Ni_S point defect in suspended monolayer 1T-HfS2 | HSE06 (remark: such sites, shapes and spins missed their lab check) | Bader charge of Ni for the defect in charge state +1 -0.17 e | spin magnetic moment per supercell, charge state 0 0.0 μ_B | nearest-neighbour Ni–Hf distance in charge state 0 2.58 Å | Bader charge of Ni for the defect in charge state 0 -0.71 e